Simulation summary

## NH2/NH-terminated amorphous Si3N4 (4.3 NH2/nm², 4.3 NH/nm²), reaction Ru(tmm)(CO)3 → Ru(tmm)(CO)2* + CO (Ru(tmm)(CO)3 = tricarbonyl(trimethylenemethane)ruthenium) at a full inhibitor layer of HCOOH (bound by HCOOH + NH2* → CHO2* + NH3; 4.3 per nm²), supercell area of 1.16 nm²
r2SCAN+rVV10 results
remark: an unconfirmed saddle; one patch of a glass that a learned potential made; the slab has a lower form
reacting Ru-N distance at the transition state: 2.83 Å
reacting Ru-C distance at the transition state: 2.73 Å